{"formula": "monoclinic niobium sulfide Nb2S", "sg": "C2/m", "xc": "r2SCAN meta-GGA", "ratio of the second-greatest to the greatest of the three principal plasma energies": 0.96, "share of sunlight that a flat surface absorbs [%]": 42, "transmittance of daylight through a film 200 nm thick [%]": 0.00, "plasmonic quality −ε1/ε2 at 555 nm": 0.00, "reflectance at 555 nm [%]": 53, "contrast of the reflectance between polarisations at 555 nm [points]": 3}
{"formula": "orthorhombic uranium nickel silicide U2Ni3Si6", "sg": "Cmmm", "xc": "r2SCAN meta-GGA", "ratio of the second-greatest to the greatest of the three principal plasma energies": 0.95, "share of sunlight that a flat surface absorbs [%]": 46, "transmittance of daylight through a film 10 nm thick [%]": 24, "plasmonic quality −ε1/ε2 at 633 nm": 0.00, "reflectance at 633 nm [%]": 51, "contrast of the reflectance between polarisations at 633 nm [points]": 4}
{"formula": "orthorhombic praseodymium gallium germanide Pr4GaGe3", "sg": "Pmm2", "xc": "r2SCAN meta-GGA", "ratio of the second-greatest to the greatest of the three principal plasma energies": 0.49, "share of sunlight that a flat surface absorbs [%]": 53, "transmittance of daylight through a film 10 nm thick [%]": 28, "plasmonic quality −ε1/ε2 at 633 nm": 0.00, "reflectance at 633 nm [%]": 43, "contrast of the reflectance between polarisations at 633 nm [points]": 4}
{"formula": "hexagonal indium niobium sulfide InNbS2", "sg": "P-6m2", "xc": "r2SCAN meta-GGA", "ratio of the second-greatest to the greatest of the three principal plasma energies": 1, "share of sunlight that a flat surface absorbs [%]": 56, "transmittance of daylight through a film 200 nm thick [%]": 0.00, "plasmonic quality −ε1/ε2 at 555 nm": 0.00, "reflectance at 555 nm [%]": 41, "contrast of the reflectance between polarisations at 555 nm [points]": 14}
{"formula": "hexagonal Sc3Al intermetallic", "sg": "P63/mmc", "xc": "r2SCAN meta-GGA", "ratio of the second-greatest to the greatest of the three principal plasma energies": 0.94, "share of sunlight that a flat surface absorbs [%]": 46, "transmittance of daylight through a film 10 nm thick [%]": 31, "plasmonic quality −ε1/ε2 at 633 nm": 0.13, "reflectance at 633 nm [%]": 56, "contrast of the reflectance between polarisations at 633 nm [points]": 1}
{"formula": "monoclinic Sc4SbS2", "sg": "C2/m", "xc": "r2SCAN+rVV10", "ratio of the second-greatest to the greatest of the three principal plasma energies": 0.92, "share of sunlight that a flat surface absorbs [%]": 49, "transmittance of daylight through a film 200 nm thick [%]": 0.00, "plasmonic quality −ε1/ε2 at 555 nm": 0.08, "reflectance at 555 nm [%]": 46, "contrast of the reflectance between polarisations at 555 nm [points]": 6}
{"formula": "tetragonal TaZn2Ga intermetallic", "sg": "P4/mmm", "xc": "r2SCAN meta-GGA", "ratio of the second-greatest to the greatest of the three principal plasma energies": 1, "share of sunlight that a flat surface absorbs [%]": 49, "transmittance of daylight through a film 10 nm thick [%]": 25, "plasmonic quality −ε1/ε2 at 300 nm": 0.00, "reflectance at 300 nm [%]": 42, "contrast of the reflectance between polarisations at 300 nm [points]": 8}
{"formula": "orthorhombic niobium rhodium germanide NbRhGe", "sg": "Pnma", "xc": "r2SCAN meta-GGA", "ratio of the second-greatest to the greatest of the three principal plasma energies": 0.88, "share of sunlight that a flat surface absorbs [%]": 42, "transmittance of daylight through a film 10 nm thick [%]": 18, "plasmonic quality −ε1/ε2 at 633 nm": 0.00, "reflectance at 633 nm [%]": 58, "contrast of the reflectance between polarisations at 633 nm [points]": 3}